* HfSnGe2O8 (Cmmm): SCAN average electron effective mass 0.30 m_e